Computed values

Task: estimate the r²SCAN result for monoclinic Ca₂(O₂)(OH)₂ [#12].
Answer: ρ_calc 2.62 g/cm³ and cohesive energy E_c 4.58 eV atom⁻¹

Q: What does PBEsol give for hexagonal Y₅Ge₃C [#193]?
A: The ρ_calc is 5.72 g/cm³ and the DOS at the Fermi level is 0.81 per eV per atom.

Q: What does r²SCAN+rVV10 give for CsInSb [C2/m]?
A: The ρ_calc is 5.47 g/cm³, the energy above the convex hull of competing phases is -40 meV/atom and the cohesive energy E_c is 2.62 eV atom⁻¹.

Measurements on ZnAl2Se4 (I-4) find a density of 4.37 g/cm³ (direct experimental density, not x-ray).
Q: What does r²SCAN+rVV10 give for tetragonal ZnAl₂Se₄ [#82]?
A: The ρ_calc is 4.35 g/cm³, the energy above the convex hull of competing phases is -28 meV/atom and the cohesive energy E_c is 3.83 eV atom⁻¹.

Task: estimate the r²SCAN result for hexagonal BaBe₃B [#194].
Answer: ρ_calc 3.57 g/cm³, energy above the convex hull of competing phases 259 meV/atom, cohesive energy E_c 3.78 eV atom⁻¹ and DOS at the Fermi level 0.38 per eV per atom

Task: estimate the PBEsol result for BaZr4Re3Bi [P4/nmm].
Answer: ρ_calc 10.22 g/cm³, energy above the convex hull of competing phases 74 meV/atom and DOS at the Fermi level 0.67 per eV per atom

Q: What does r²SCAN give for monoclinic InAlS₂ [#15]?
A: The ρ_calc is 3.36 g/cm³, the energy above the convex hull of competing phases is 67 meV/atom and the cohesive energy E_c is 3.92 eV atom⁻¹.

Q: What does r²SCAN give for orthorhombic Cu₅Hg₄Si [#65]?
A: The ρ_calc is 11.03 g/cm³, the energy above the convex hull of competing phases is 121 meV/atom, the cohesive energy E_c is 2.52 eV atom⁻¹ and the DOS at the Fermi level is 0.30 per eV per atom.